DFT results

Cu₂CdSnTe₄ (space group #121), Pt dopant on a Cd site, 1 in 4
functional: DFT (r2SCAN)
calculated gap between filled and empty levels: 0.000 eV